| crystal | space group | theory | result | expt. |
|---|---|---|---|---|
| MoSi2-type Zr2Pd | I4/mmm | r2SCAN | calculated density 7.99 g/cm^3; signed distance to the hull of all other phases (positive above) -35 meV atom⁻¹; cohesive energy E_c 5.65 eV/atom; density of states at the Fermi level 0.61 per eV per atom | Zr2Pd (amorphous): density 7.85 g/cm³ (melt-spun metallic glass, nominal composition) |
| CsPd2Ag | R-3m | r2SCAN | calculated density 8.45 g/cm^3; cohesive energy E_c 2.87 eV/atom; density of states at the Fermi level 0.43 per eV per atom | - |
| Cs2ZnO2 | P21/c | r2SCAN | calculated density 4.95 g/cm^3; signed distance to the hull of all other phases (positive above) 40 meV atom⁻¹; cohesive energy E_c 3.10 eV/atom | - |
| Al4CO4 | Cmc21 | r2SCAN | calculated density 2.74 g/cm^3; signed distance to the hull of all other phases (positive above) -2 meV atom⁻¹; cohesive energy E_c 6.22 eV/atom | - |